DFT results

VPd2Pt (space group P4/mmm) (-1.6% biaxial strain in the (100) plane) was studied in hybrid DFT (HSE06), where its volume per atom equals 14.5 A^3/atom.